Computed values

According to HISS, the (010) surface of Ba3Ge4 (Immm) (5.0 Å film) has a WF of 2.45 eV.